Crystal & Space group & Functional & Theoretical band gap [eV] \\
\hline
In2Sb4O8BrCl & I4/mmm & DFT-HSE06 & 1.77 \\